Calculated properties

HSE06-D3(BJ)//r2SCAN+rVV10 with a CCSD(T) cluster correction gives the etch step (*O)3Si(OH) + HF(g) + NH3(g) → (*O)2SiF(OH) + *OH + NH3(g) (HF breaking the Si-O back bond, with NH3 as the proton's relay) on α-quartz SiO2(10-10) with 7.6 vicinal silanols per nm² (1.31 nm² cell) (remark: not checked against measurements) a coadsorption energy E_coads of both reactant molecules (negative = bound) of -1.13 eV, a reaction energy from separated reactants to separated products of 0.51 eV and a final-state energy relative to the separated reactants (products still adsorbed) of 0.07 eV.